Formula	Space group	Method	Elastic constant C16 [GPa]
CuGaSnSe4	I-4, No. 82	r²SCAN+rVV10 and r²SCAN	-0.4